Computed values

- Au2Nb3 [I4/mmm], Mo at the Nb position (Mo(Nb)) (next to 2 Au and 12 Nb), 1 in every 15 substituted: r2SCAN meta-GGA unit-cell parameter a 3.390 Å, lattice parameter c 15.30 Å, average distance from the impurity site to the 14 nearest atoms 3.015 Å, change in average atomic volume -0.665 %
- Co3Si [Pm-3m], neutral vacancy on the Co sublattice (V(Co)), Co-rich limit, 32-atom supercell: HSE06 hybrid DFT (remark: doubtful: it includes the strain energy of another functional's geometry) formation energy E_f 1.55 eV
- BiSbSe3 [Cm]: HSE06+D3 mass density 6.538 g/cc, average nearest-neighbour interatomic distance 2.799 Å, unit-cell parameter a 7.053 Å, b-axis length 12.21 Å, lattice parameter c 10.05 Å, angle β between the conventional lattice vectors a and c 90.08 deg
- Sc7Cl12 [R-3], Al substituting for Sc (6-fold site), 1 in 14: r2SCAN meta-GGA N(E) within ~0.4 eV of EF 0.684 states/eV per atom
- AgAuH6Rb2 [I4/mmm], neutral vacancy on the Rb sublattice (V(Rb)), 40-atom cell, μi = μi(pure element): HSE06 hybrid DFT (remark: doubtful: it includes the strain energy of another functional's geometry) formation energy E_f 3.61 eV
- O6Ta2V [P-31m], (11-20)-oriented surface, 7.7 Å thick film: PBEsol+SOC (remark: doubtful: it includes the strain energy of another functional's geometry) E_surf 1.25 J m-2
- Co2PtNi2, (110) film, about 7 Å thick (on the ordered crystal's own axes), with Pd for the outermost Pt: DFT (PBEsol) N(E) within ~0.2 eV of EF 1.284 states/eV per atom, spin polarisation of the electronic states near the Fermi level -64.18 %, highest spin magnetic moment among all atomic sites 1.879 μ_B
- Ag3KTe2 [C2/m], (1 1 0)-oriented surface, 8.6 Å thick film: r2SCAN meta-GGA electron affinity 2.97 eV
- alpha-CrO4Sr2: DFT (PBEsol) heat of formation -2.64 eV/atom
- Ge2La5Te [Fmmm]: MS1 N(E) within ~0.4 eV of EF 1.069 states/eV per atom
- t-zirconium(IV) oxide, Te at the Zr position (Te(Zr)), 1 in every 8 substituted: optB88-vdW (remark: doubtful: it includes the strain energy of another functional's geometry) substitutional energy 8.99 eV
- Mo4Pd7Pt [C2]: r2SCAN meta-GGA heat of formation -0.13 eV/atom